RuAuZnSn (F-43m) / DFT-PBEsol / density of states within about 0.2 eV of the Fermi level: 0.742 states/eV per atom / mean Fermi velocity: 4.586 10⁵ m/s
Ga3AlN2As2 (R3m), on the lattice of Ga3AlN2P2 / DFT-r2SCAN / density of states within about 0.2 eV of the Fermi level: 0.096 states/eV per atom
Co1 Se2 Zr6 (No. 189) / DFT-PBEsol / density of states within about 0.2 eV of the Fermi level: 0.634 states/eV per atom / shear modulus (Hill average): 71.00 GPa / Young's modulus (Hill average): 181.0 GPa / elastic constant C11: 222.1 GPa / elastic constant C12: 85.72 GPa / elastic constant C13: 92.25 GPa
CoAu2CuSn2 (Immm) / PBEsol+SOC (remark: not the ground state) / density of states within about 0.2 eV of the Fermi level: 0.630 states/eV per atom / largest spin moment on one atom: 0.847 μB / largest orbital moment on one atom, in size: 0.103 μB
Fe3 Rh1 (No. 221) / DFT-r2SCAN (remark: not the ground state) / density of states within about 0.2 eV of the Fermi level: 0.956 states/eV per atom / mean Fermi velocity: 2.990 10⁵ m/s / spin polarisation near the Fermi level: -66.51 % / largest spin moment on one atom: 3.147 μB
As1 Au1 (No. 63), fixed AuSb cell / DFT (LDA) / density of states within about 0.2 eV of the Fermi level: 0.479 states/eV per atom / mean Fermi velocity: 5.501 10⁵ m/s
C1 Mg1 Ni1 Rh2 (No. 123) / DFT-r2SCAN / density of states within about 0.2 eV of the Fermi level: 0.249 states/eV per atom
Au3In (Pmmn), -2% uniaxial strain along [001] / DFT-r2SCAN / density of states within about 0.2 eV of the Fermi level: 0.306 states/eV per atom
CaLu2SbN (P4/mmm) / SG4 / density of states within about 0.2 eV of the Fermi level: 0.741 states/eV per atom
Ba1 Pd1 Sb1 (No. 187) / r2SCAN+rVV10 / density of states within about 0.2 eV of the Fermi level: 0.640 states/eV per atom / mean Fermi velocity: 4.583 10⁵ m/s
Co1 Mn1 Ni1 Zn1 (No. 216) / DFT-r2SCAN / density of states within about 0.2 eV of the Fermi level: 0.649 states/eV per atom / mean Fermi velocity: 3.374 10⁵ m/s / spin polarisation near the Fermi level: -23.12 % / largest spin moment on one atom: 3.374 μB
TaAl (P-6m2) / r2SCAN+D3(BJ)-ATM / density of states within about 0.2 eV of the Fermi level: 0.431 states/eV per atom / mean Fermi velocity: 6.383 10⁵ m/s / Drude plasma energy (mean over directions): 5.587 eV / Drude plasma energy (in the basal plane): 6.406 eV / Drude plasma energy (along c): 3.401 eV / resistivity times mean free path, ρλ (mean over directions): 11.29 10⁻¹⁶ Ω m²
Hf1 In1 Zn1 Zr1 (No. 139) / DFT-r2SCAN / density of states within about 0.2 eV of the Fermi level: 0.790 states/eV per atom
Ag1 Al1 Zr2 (No. 123) / DFT (LDA) / density of states within about 0.2 eV of the Fermi level: 0.747 states/eV per atom / mean Fermi velocity: 3.850 10⁵ m/s / shear modulus (Hill average): 53.17 GPa / Young's modulus (Hill average): 139.2 GPa / elastic constant C11: 159.9 GPa / elastic constant C12: 93.81 GPa
YCuTl5 (P4/mmm) / DFT (LDA) / density of states within about 0.2 eV of the Fermi level: 0.534 states/eV per atom
LuTaC2 (R-3m) / TM / density of states within about 0.2 eV of the Fermi level: 0.158 states/eV per atom / mean Fermi velocity: 5.641 10⁵ m/s
L12 TaRh3 (Pm-3m), +2.4% uniaxial strain along [001], other dimensions held / HISS+SOC / density of states within about 0.2 eV of the Fermi level: 0.301 states/eV per atom / mean Fermi velocity: 7.216 10⁵ m/s / energy relative to the unstrained cell: 11.70 meV/atom / uniaxial stress, positive in tension: 11.00 GPa
Au3 In1 Sc4 (No. 166), ε_biax = -1% in the (10-10) plane / DFT-HSE06 / density of states within about 0.2 eV of the Fermi level: 0.491 states/eV per atom / energy relative to the unstrained cell: 1.975 meV/atom / mean in-plane stress, positive in tension: -1.623 GPa
Hf2 Mn1 Pd1 (No. 225) / HISS / density of states within about 0.2 eV of the Fermi level: 0.911 states/eV per atom / mean Fermi velocity: 2.737 10⁵ m/s / shear modulus (Hill average): 81.02 GPa / Young's modulus (Hill average): 207.3 GPa / elastic constant C11: 263.2 GPa / elastic constant C12: 103.4 GPa
Au1 Ta2 (No. 69), fixed Ta₂Pd cell / DFT-PBEsol / density of states within about 0.2 eV of the Fermi level: 0.627 states/eV per atom / mean Fermi velocity: 5.091 10⁵ m/s
Ba1 Si1 (No. 63) / DFT-r2SCAN / density of states within about 0.2 eV of the Fermi level: 0.247 states/eV per atom
Ru1 Ta5 (No. 65), ε = +4.5% along [100], all other strain components zero / DFT-r2SCAN / density of states within about 0.2 eV of the Fermi level: 0.774 states/eV per atom / energy relative to the unstrained cell: 32.51 meV/atom / uniaxial stress, positive in tension: 12.99 GPa
Mg3 Zn1 (No. 187) / BEEF-vdW / density of states within about 0.2 eV of the Fermi level: 0.382 states/eV per atom / mean Fermi velocity: 9.090 10⁵ m/s / Drude plasma energy (mean over directions): 7.429 eV / Drude plasma energy (in the basal plane): 7.245 eV / Drude plasma energy (along c): 7.783 eV / resistivity times mean free path, ρλ (mean over directions): 9.994 10⁻¹⁶ Ω m²
Ge2 Na5 (No. 166) / DFT-HSE06 / density of states within about 0.2 eV of the Fermi level: 0.232 states/eV per atom / shear modulus (Hill average): 10.35 GPa / Young's modulus (Hill average): 26.57 GPa / elastic constant C11: 45.72 GPa / elastic constant C12: 16.01 GPa / elastic constant C13: 1.42 GPa